Measurements on ZnSe (F-43m) find an electron affinity of 4.1 eV. PBE+D3(BJ) predicts that wurtzite ZnSe(101̄0) [P6₃mc] (14.0 Å thick film) has an electron affinity of 4.14 eV.
GGA-PBEsol gives monoclinic ordered AgAl₀.₂₅Ga₀.₇₅SeTe [C2] a density of 5.752 g/cm³, a mean distance to the nearest neighbour of 2.530 Å, a lattice constant a of 8.636 Å, a lattice constant b of 11.56 Å, a lattice constant c of 8.644 Å and a β of the conventional cell of 91.48 °.
vdW-DF predicts that neutral H in an interstitial position in triclinic Ge₇Si₅ [P1] (Si-rich case, periodic cell with 24 atoms) (remark: doubtful: it includes the strain energy of another functional's geometry) has a defect formation energy of 1.68 eV.
GGA-PBE predicts that monoclinic Be₄CuAl [Cm] (biaxially strained by -4.5% in the (110) plane) has a density of states within about 0.4 eV of the Fermi level of 0.150 states/eV per atom.
HSE predicts that rhombohedral PbTiO₃ [R3m] has a theoretical band gap of 3.58 eV.
GGA-PBE predicts that Y substituting for Zr (site 1 of 2) in a sheet of HfZr2TaS8 (1 in 4) has a density of states within about 0.4 eV of the Fermi level of 0.192 states/eV per atom.
GGA-PBE predicts that the (110) surface of CoPtAl2 [P4/mmm] (6.4 Å film) has a mean distance to the nearest neighbour of 2.513 Å, a distance between the film's outermost nuclei of 4.377 Å and a shortest distance between two atoms of 2.411 Å.
HSE06@PBE predicts that I substituting for Br in a sheet of Ge2PBr (1 in 8) has a theoretical widest gap near the Fermi level of 1.522 eV and a theoretical gap between filled and empty levels of 1.522 eV.
PBE+D3(BJ) predicts that monoclinic ordered Hf₀.₅Ti₀.₅SSe [Pm] has a lattice constant a of 5.837 Å, a lattice constant b of 3.552 Å, a lattice constant c of 6.149 Å, a density of 5.841 g/cm³, a mean distance to the nearest neighbour of 2.494 Å and a β of the conventional cell of 90.67 °.
GGA-PBEsol gives an As dopant on a S site in a sheet of PtSSe (dopant: As, 25%) a height between the outermost atoms of 2.749 Å, a mean distance from the doped site to its 3 nearest neighbours of 2.439 Å and a change in area per atom of 2.815 %.
GGA-PBE gives a neutral Mo vacancy in D019 MoRh3 [P63/mmc] (24-atom cell) a mean outward shift of the defect site's first shell of neighbours of 0.001 Å and a largest shift of a host atom of 0.042 Å.
PBE+D3(BJ) predicts that neutral Zn on the Cd site (site 5 of 5) in monoclinic Cd₅ZnSSe₅ [Pm] (24-atom supercell, referenced to the pure elements) (remark: doubtful: it includes the strain energy of another functional's geometry) has a defect formation energy of -0.06 eV.